Computed values

DFT-r2SCAN predicts that Bi₄Sc₅Se (110) (space group I4/mmm) (11.7 Å film) has a WF of 3.90 eV.